Cd4SiTe6 (Cc) was studied in r2SCAN+rVV10, where its enthalpy of formation equals -0.39 eV/atom. Ir3OsCe2 (R-3m) was studied in DFT-r2SCAN (remark: the magnetic order is undecided), where its net spin moment equals 0.20 μB/atom. Within DFT-r2SCAN, Sn3Tl5La2 (Cmmm) is found to have an atomic volume of 28.8 Å³ per atom. CuW25Si49 (I4mm) was studied in DFT-r2SCAN, where its net spin moment equals 0.00 μB/atom. BiBO3 (R-3c) was studied in DFT-r2SCAN, where its net spin moment equals 0.00 μB/atom. Co3Y5 (Cmcm) was studied in a learned potential, on a structure that the potential relaxed and DFT didn't, where its volume of the MLFF-optimized structure without DFT optimization equals 22.85 Å³ per atom, its MLIP formation energy (MLIP-relaxed structure, no DFT relaxation) equals -0.155 eV/atom and its energy relative to competing phases from a machine-learning potential, on a geometry optimized with the potential but not with DFT equals 12 meV per atom. Within DFT-r2SCAN, Ta2RuAu (P4/mmm) is found to have a net spin moment of 0.00 μB/atom. The (111) facet of strontium iodate (Sr(IO3)2) (Pa-3) (against: SiC) was studied in HSE06, as a correction to r2SCAN (remark: about 2.1 eV less on a face of like energy), where its HSE06 ionization potential equals 7.35 eV and its depth of the HSE06 conduction band minimum below the vacuum level equals 2.03 eV. Within DFT-r2SCAN, Ag3Sr2Se4 (P-3m1) is found to have a bulk modulus B of 46 GPa. SnAl2Si2O8 (P-3) was studied in DFT-r2SCAN, where its bulk modulus B equals 102 GPa. Be3TeSe2 (P61) was studied in derived from a search for surface states (r2SCAN+rVV10) (remark: may differ on a face or cut of like energy), where its semilocal Eg(surface)/Eg(bulk) equals 92 %. monoclinic copper(II) niobate (P21/c) was studied in DFT-r2SCAN, where its net spin moment equals 0.00 μB/atom.